According to r2SCAN+rVV10, a single Co atom adsorbed on the Cu(100) surface at 1/4 ML C coverage (remark: the added element's arrangement is assumed) has a distance to the nearest Cu atom (at the easiest hop's saddle) of 2.40 Å, a height above the clean surface's outermost atom (at the easiest hop's saddle) of 1.19 Å, a Bader charge (at the easiest hop's saddle) of 0.42 e and a magnitude of its Hirshfeld spin moment (at the easiest hop's saddle) of 2.06 μB.